The etch step (*O)SiF3 + HF(g) + H2O(g) → *OH + H2O(g) + SiF4(g) (HF breaking the last Si-O back bond, with H2O as the proton's relay; once the site has reacted with 2 HF) on α-cristobalite SiO2(101) with 4.9 NH2 per nm² (1.63 nm² cell) was studied in r²SCAN+rVV10 (remark: the surface is metastable, as it has a lower form), where its length of the new O-H bond in the product equals 0.96 Å.